Calculated properties

PBEsol predicts that rhombohedral Al3AsP4Sb2 (R3m) has a density of electronic states g(E) within roughly 0.2 eV on either side of the Fermi level of 0.255 states/eV per atom.

PBEsol gives AuCuSn2 (P-3m1) (-3% uniaxial strain along [0001]) a density of electronic states g(E) within roughly 0.2 eV on either side of the Fermi level of 0.315 states/eV per atom, an average v_F of 11.54 10⁵ m/s and an applied uniaxial stress (σ > 0 for tension) of -5.126 GPa.

RPBE predicts that tetragonal AlTi (P4/nmm) (ε_[110] = +3%, uniaxial) has a density of electronic states g(E) within roughly 0.2 eV on either side of the Fermi level of 1.006 states/eV per atom and an applied uniaxial stress (σ > 0 for tension) of 1.695 GPa.

r²SCAN gives tetragonal AuIn (P4/mmm) (ε_[001] = +3%, uniaxial) a density of electronic states g(E) within roughly 0.2 eV on either side of the Fermi level of 0.273 states/eV per atom, an E(ε) − E(0) of 5.674 meV/atom and an applied uniaxial stress (σ > 0 for tension) of 3.089 GPa.

rSCAN gives 1T-PtSe2 (P-3m1) a density of electronic states g(E) within roughly 0.2 eV on either side of the Fermi level of 0.205 states/eV per atom.

PBEsol gives orthorhombic AuNiSn8 (C222) ((001) biaxial strain, ε_∥ = +3%, ε_⊥ = 0) a density of electronic states g(E) within roughly 0.2 eV on either side of the Fermi level of 0.447 states/eV per atom and an average in-plane stress (tensile positive) of 3.737 GPa.

vdW-DF-C09 predicts that orthorhombic CHf3N4Zr2 (Immm) (+2.4% (001) biaxial strain) has a density of electronic states g(E) within roughly 0.2 eV on either side of the Fermi level of 0.285 states/eV per atom.

r²SCAN+SOC gives Cu3Au-type Ir3Pa (+1.2% (001) biaxial strain) a density of electronic states g(E) within roughly 0.2 eV on either side of the Fermi level of 0.441 states/eV per atom, an average v_F of 6.152 10⁵ m/s, an E(ε) − E(0) of 6.737 meV/atom and an average in-plane stress (tensile positive) of 5.248 GPa.

PBEsol gives trigonal As2GaIn2N (P3m1) a density of electronic states g(E) within roughly 0.2 eV on either side of the Fermi level of 0.184 states/eV per atom.

PBEsol gives orthorhombic C2NiY (Amm2) (-3% (001) biaxial strain) a density of electronic states g(E) within roughly 0.2 eV on either side of the Fermi level of 0.368 states/eV per atom, an average v_F of 3.286 10⁵ m/s, an E(ε) − E(0) of 21.04 meV/atom and an average in-plane stress (tensile positive) of -9.796 GPa.

LDA gives trigonal HfPtSe4 (P-3m1) a density of electronic states g(E) within roughly 0.2 eV on either side of the Fermi level of 0.162 states/eV per atom.

PBE predicts that orthorhombic MoN2W (Pmm2) has a density of electronic states g(E) within roughly 0.2 eV on either side of the Fermi level of 0.515 states/eV per atom and an average v_F of 5.545 10⁵ m/s.

r²SCAN predicts that a sheet of Te2W (under an in-plane biaxial strain of +1.6%) has a density of electronic states g(E) within roughly 0.2 eV on either side of the Fermi level of 0.119 states/eV per atom.

GFN1-xTB (tight binding) predicts that a sheet of MoNbSSe3 has a density of electronic states g(E) within roughly 0.2 eV on either side of the Fermi level of 0.752 states/eV per atom.

PBE gives orthorhombic NbO4W (Cmmm) (+4.5% (001) biaxial strain) a density of electronic states g(E) within roughly 0.2 eV on either side of the Fermi level of 0.488 states/eV per atom.

r²SCAN predicts that orthorhombic Mo2NbTaW2 (Amm2) has a density of electronic states g(E) within roughly 0.2 eV on either side of the Fermi level of 0.453 states/eV per atom.

r²SCAN predicts that trigonal CoCu (P3m1) (-1.5% (0001) biaxial strain) has a density of electronic states g(E) within roughly 0.2 eV on either side of the Fermi level of 0.516 states/eV per atom, a spin polarisation of the electronic states near the Fermi level of -47.85 % and a maximum local spin moment of 1.872 μ_B.

PBE gives rhombohedral CHfNbSi (R3m) a density of electronic states g(E) within roughly 0.2 eV on either side of the Fermi level of 0.644 states/eV per atom and an average v_F of 3.777 10⁵ m/s.

PW91 gives rhombohedral BiCd2Cl (R3m) a density of electronic states g(E) within roughly 0.2 eV on either side of the Fermi level of 0.216 states/eV per atom.

r²SCAN gives Ru (P63/mmc) (remark: doubtful) a density of electronic states g(E) within roughly 0.2 eV on either side of the Fermi level of 1.018 states/eV per atom.

r²SCAN predicts that hexagonal NbP (P63/mmc) has a density of electronic states g(E) within roughly 0.2 eV on either side of the Fermi level of 0.405 states/eV per atom.

PBEsol gives tetragonal O3P2 (P42/mcm) a density of electronic states g(E) within roughly 0.2 eV on either side of the Fermi level of 0.202 states/eV per atom.

PBEsol gives orthorhombic NbSi4TaTi2 (Pmm2) a density of electronic states g(E) within roughly 0.2 eV on either side of the Fermi level of 0.536 states/eV per atom.

LDA gives tetragonal InSb (I-4m2) (fixed GaSb cell) a density of electronic states g(E) within roughly 0.2 eV on either side of the Fermi level of 0.337 states/eV per atom and an average v_F of 13.20 10⁵ m/s.

r²SCAN predicts that tetragonal FeSb2 (I4/mcm) (ε_[001] = +1%, uniaxial) has a density of electronic states g(E) within roughly 0.2 eV on either side of the Fermi level of 0.564 states/eV per atom and a maximum local spin moment of 2.394 μ_B.

WC predicts that monoclinic CSi7 (Pm) has a density of electronic states g(E) within roughly 0.2 eV on either side of the Fermi level of 0.076 states/eV per atom.

r²SCAN predicts that a sheet of Mo4SSeTe6 (-1.5% biaxial strain in its plane) has a density of electronic states g(E) within roughly 0.2 eV on either side of the Fermi level of 0.258 states/eV per atom.

PBEsol gives A15 V3Si (Pm-3n) (at 8 GPa) a density of electronic states g(E) within roughly 0.2 eV on either side of the Fermi level of 1.486 states/eV per atom.

SCAN predicts that Fe5Rh4Ni (P4/m) has a density of electronic states g(E) within roughly 0.2 eV on either side of the Fermi level of 0.858 states/eV per atom, a spin polarisation of the electronic states near the Fermi level of -78.12 % and a maximum local spin moment of 3.394 μ_B.

revTPSS predicts that tetragonal CoMnPd3Pt3 (P-4m2) (ε_[001] = -3.6%, uniaxial) has a density of electronic states g(E) within roughly 0.2 eV on either side of the Fermi level of 0.973 states/eV per atom, a spin polarisation of the electronic states near the Fermi level of -10.74 % and a maximum local spin moment of 3.828 μ_B.

PBE predicts that orthorhombic N5Nb4Zr (Immm) has a density of electronic states g(E) within roughly 0.2 eV on either side of the Fermi level of 0.367 states/eV per atom.

PBEsol gives monoclinic Co2GePt2Si3 (Pm) (+1.2% (001) biaxial strain) a density of electronic states g(E) within roughly 0.2 eV on either side of the Fermi level of 0.230 states/eV per atom, an E(ε) − E(0) of 3.908 meV/atom and an average in-plane stress (tensile positive) of 3.806 GPa.